DFT results

## HfSnS2Se2 (space group P-3m1), Ga substituting for Sn, 1 in 4
HSE06+D3(BJ) results
calculated width of the largest electronic gap close to E_F: 0.740 eV
calculated HOMO-LUMO energy gap ΔE_HL: 0.000 eV